water attack facilitated by H2SO4(aq) on the SiN_x model cluster Si(NHSiH3)3-NH2 with rupture of the Si–N bond, 3 additional explicit water molecules, 1 M preassociated etchant, associative pathway | LC-ωPBE-D3(BJ)/SMD//B3LYP-D4 (remark: this method missed its lab check; the change with temperature is unreliable; ωB97M-V's Si-N barriers are far below those from measured etch rates) | log10 of the pseudo-first-order Eyring rate constant per bond in s⁻¹ at 80 °C and 1 mol/L preassociated etchant 7.0 | log10 of the pseudo-first-order Eyring rate constant per bond in s⁻¹ at 160 °C and 1 mol/L preassociated etchant 7.8
Cl-transfer step from adsorbed SiCl4 to the Mo(111) surface, SiCl4* → SiCl3* + Cl* | harmonic transition-state theory on r2SCAN+rVV10//rev-vdW-DF2 (remark: the same calculation in rev-vdW-DF2 missed its lab check on barriers; it probably has a faster way to split; no saddle, as the path falls straight to the products; a reactant or product has no intact minimum; further bonds break past the saddle) | common logarithm of the rate constant of the back reaction in s⁻¹ per site, at 300 °C and unit coverages 0.5